DFT results

At the PET-OMat-S (machine-learned potential) level, MoKCsOF₅ (space group Imm2) shows a max. Γ phonon freq. (computed cell) of 846.4 cm⁻¹.
At the r²SCAN level, chlorine replacing sulfur (Cl_S) in SnSSe (space group P6₃mc) (1 in every 8 substituted) (remark: doubtful: it includes the strain energy of another functional's geometry) shows a ΔE_sub of -0.33 eV.
According to HSE06, the (11-20) surface of ScAu2Zn2Ga (space group P-3m1) (8.9 Å film) has a DOS within ~0.2 eV of E_F of 0.273 states/eV per atom.
At the LDA level, UNi4Zn (space group F-43m) shows a DOS within ~0.4 eV of E_F of 1.315 states/eV per atom.
At the r²SCAN+D3(BJ) level, a sheet of TeSe2 (space group C2/m) (4 layers) shows an energy of cleavage of 0.37 J/m2.
According to BLYP, bismuth replacing tellurium (Bi_Te) (site 1 of 2) in Cd₇S₂Se₃Te₂ (space group Cm) (1 in every 6 substituted) (remark: doubtful: it includes the strain energy of another functional's geometry) has a ΔE_sub of 1.69 eV.
At the N12-SX level, a (100) slab of SnPb₄SSe₄ (space group I4/m) (4.8 Å slab) shows a conduction band minimum below the vacuum level of 3.68 eV.
At the r²SCAN level, a (100) slab of In₂Ag₂Au₃ (space group C2/m) (9.2 Å slab) (remark: doubtful: it includes the strain energy of another functional's geometry) shows a specific surface energy of 0.81 J/m2.
At the HSE06+D3(BJ) level, a 2D sheet of VHgO₃ (space group P1̄) (number of layers: 2) shows a conduction band minimum below the vacuum level of 5.00 eV.
According to PET-OMat-S (machine-learned potential), Pt substituting for Pd in PdCo3SiGe3 (space group Cm) (1 in 4) has a ΔE_sub of -0.03 eV.
According to SevenNet-0 (machine-learned potential), indium replacing niobium (In_Nb) in L12 Ru₃Nb (1 in every 8 substituted) has a ΔE_sub of 1.31 eV.
According to SevenNet-l3i5 (machine-learned potential), phosphorus replacing selenium (P_Se) (site 6 of 7) in ordered Hf₀.₆Zr₀.₄Se₁.₄Te₀.₆ (space group P3m1) (1 in every 21 substituted) (remark: doubtful: it includes the strain energy of another functional's geometry) has a ΔE_sub of 1.55 eV.
At the r²SCAN level, In3AlP2SbAs (space group Cm) shows a V/N of 27.1 A^3/atom.
According to r²SCAN, a (0001) slab of IrCaO₃ (space group R3̄) (14.5 Å slab) has a net spin moment of 0.20 μB/atom.
At the PBEsol level, tin replacing carbon (Sn_C) in Ge₆Si₃C (space group I4̄m2) (1 in every 5 substituted) shows a DOS within ~0.4 eV of E_F of 0.081 states/eV per atom.
At the r²SCAN level, a slab cut parallel to the (100) plane of CoGe₂ (around 7 angstroms thick, outermost cobalt swapped out for nickel) shows an E_vac − E_F of 4.79 eV.